DFT results

Task: estimate the harmonic transition-state theory on rev-vdW-DF2 result for the reaction Ir(cod)(Cp)* + H* → Ir(cod)* + CpH* on Ir(211) (cod: 1,5-cyclooctadiene) (remark: this method missed its lab check on barriers; the saddle is only one stage's, and another may be higher; the barrier may be far too high, as the path may not begin at the reactant's lowest pose; DFT didn't follow the whole path).
Answer: log10(k_rev/s⁻¹) at 300 °C, per site at unit coverages -26.0